We ran HSE on Cs2CaTeS (Ima2) and found that its mean distance from S to its 2 nearest neighbours is 2.708 Å.
We ran EAM (force field) on intermetallic Ag8Al (I4/mmm) and found that its volume is 17.0 Å³ per atom.
When intermetallic NiAu (P4/nmm) (P = 8 GPa) is calculated with r²SCAN, the density is 15.74 g/cm³, the mean distance to the nearest neighbour is 2.490 Å, the shortest distance from Ni to its first shell of neighbours is 2.358 Å and the change in volume is -4.327 %.
We ran LDA on Li3Bi (Immm) (remark: doubtful) and found that its hole mass (harmonic mean over directions) is 0.218 m_e.
We ran GFN1-xTB (tight binding) on InGa2P3 (indium gallium phosphide) (I-4m2) (remark: without LO-TO splitting) and found that its highest zone-center phonon is 348 cm⁻¹.
We ran HSE06+D3 on ZnMgAsI (R-3m) and found that its theoretical band gap is 1.61 eV.
When Ti6TaMoGe4 (C2/m) is calculated with vdW-DF3-opt2, the volume is 15.6 Å³ per atom.
When intermetallic Ba2NiCu (R3m) is calculated with r²SCAN, the phonon-limited resistivity at 300 K is 48.2 μΩ cm.